At the r2SCAN+rVV10 level, the reaction [I]* + HfCp(NMe2)3 → NMe2* + [I]Hf(C5H5)(NMe2)2 (HfCp(NMe2)3 = (cyclopentadienyl)tris(dimethylamido)hafnium) at a full inhibitor layer of iodoethane (bound by EtI → C2H4* + I* + ½ H2; 2.7 per nm²) on bare W(110) slab (1.48 nm² supercell) shows a Bader charge of the reacting W atom at the transition state of 0.34 e, a Bader charge of the reacting I atom at the transition state of -0.47 e, a Bader charge of the reacting Hf atom at the transition state of 2.28 e and a Bader charge of the reacting N atom at the transition state of -1.17 e.